First-principles data

compound & space group & case & functional & result & experiment \\
\hline
HgP$_{2}$ & Pna2$_{1}$, #33 & (100) slab, 14.7 Å thin film & GAM & calculated lowest direct bandgap 1.598 eV & - \\
LiTaCoGa & F$\bar{4}$3m, #216 & - & r2SCAN+rVV10 & calculated lowest direct bandgap 1.646 eV & - \\
Cd$_{5}$STe$_{4}$ & Imm2, #44 & (100) slab, 9.0 Å thin film & WC & calculated lowest direct bandgap 1.470 eV & - \\
α-cristobalite germanium dioxide & - & (100) slab, 7.5 Å thin film & r2SCAN & calculated lowest direct bandgap 3.462 eV & bulk GeO2 (rutile, P42/mnm): band gap 4.68 eV \\
Li$_{4}$SrAs$_{2}$ & R$\bar{3}$m, #166 & (11$\bar{2}$0) slab, 4.4 Å thin film & HISS & calculated lowest direct bandgap 1.364 eV & - \\
Pt3Sn2SeS9 & Cm & - & r2SCAN+D3(BJ) & calculated lowest direct bandgap 1.426 eV & - \\
tolovkite (IrSbS) & P2$_{1}$3, #198 & (001) slab, 9.0 Å thin film & r2SCAN+rVV10 & calculated lowest direct bandgap 0.589 eV & - \\
Rb$_{2}$ZrCl$_{2}$I$_{4}$ & C2/m, #12 & - & HSE06 & calculated lowest direct bandgap 2.991 eV & - \\
RbNaCdO2 & - & (001) film, about 7 Å thick (on the ordered crystal's own axes) & HISS & calculated lowest direct bandgap 3.260 eV & - \\
Ag$_{2}$Zn$_{2}$TeO$_{6}$ & C2/m, #12 & (010) slab, 4.6 Å thin film & LDA & calculated lowest direct bandgap 1.404 eV & - \\
InTaOBr$_{4}$ & C2, #5 & two-dimensional structure, 1 monolayer & HSEsol+SOC & calculated lowest direct bandgap 1.968 eV; hole eff. mass (directional harmonic avg.) 0.463 m_e & - \\
PtTeSe$_{4}$ & C2/m, #12 & two-dimensional structure, 1 monolayer & EV93 & calculated lowest direct bandgap 0.749 eV & - \\